## CeGa2Al2(103) in I4/mmm
r2SCAN meta-GGA results
work function: 3.96 eV

## Fe5Ge(01-12) in P-3m1
r2SCAN meta-GGA results
work function: 4.67 eV

## Ta3Sb(211) in Pm-3n
r2SCAN meta-GGA results
work function: 3.82 eV

## α-PbO2 in Pbcn, (111) surface
r²SCAN+rVV10 results
work function: 6.45 eV

## Cr3GeN(100) in P-421m
r2SCAN meta-GGA results
work function: 3.57 eV

## Zr4RuPd(103) in P4/mmm
r2SCAN meta-GGA results
work function: 4.01 eV

## HfZrN(120) in Pmn21
r2SCAN meta-GGA results
work function: 3.04 eV

## B20 nickel monosilicide(100) in P213, no spin
r2SCAN meta-GGA results
work function: 4.74 eV
lab value: NiSi (Pnma): work function = 4.84 eV

## tetragonal Nb5Ge3(101)
r2SCAN meta-GGA results
work function: 4.02 eV

## orthorhombic PtSi in Pnma, (011) surface
r2SCAN meta-GGA results
work function: 4.97 eV
lab value: PtSi (Pnma): work function = 5.4 eV (approximate mid-value of reported values)

## LiNdBi(210) in Pnma
r²SCAN+rVV10 results
work function: 3.48 eV

## PbCeN in P4/nmm, (102) surface
r2SCAN meta-GGA results
work function: 3.33 eV

## LaAl2Ge2(0001) in P-3m1
r2SCAN meta-GGA results
work function: 4.26 eV

## NbNi4 in I4/m, (110) surface, no spin
r2SCAN meta-GGA results
work function: 4.49 eV

## YZr4N4 in C2/m, (101) surface
r2SCAN meta-GGA results
work function: 2.76 eV

## Sc2AsSe(10-10) in P63/mmc
GGA-PBEsol results
work function: 3.78 eV

## calcium tetraboride(201) in P4/mbm
r2SCAN meta-GGA results
work function: 3.09 eV

## PtTe5(100) in P2/m
r²SCAN+rVV10 results
work function: 4.94 eV

## Sr in Fm-3m, (100) surface
r2SCAN meta-GGA results
work function: 2.55 eV
lab value: Sr (fcc, Fm-3m): work function = 2.6 eV

## ScNi6Ge4 in R-3m, (10-17) surface
r2SCAN meta-GGA results
work function: 4.44 eV

## Hf5N2(22-1) in C2/c
r²SCAN+rVV10 results
work function: 4.08 eV

## LaEuMg4 in F-43m, (110) surface
r²SCAN+rVV10 results
work function: 3.43 eV

## Pd5PtSi(101) in P4/mmm
r2SCAN meta-GGA results
work function: 4.80 eV

## Hf2GaSi in P21/m, (10-1) surface
r2SCAN meta-GGA results
work function: 4.71 eV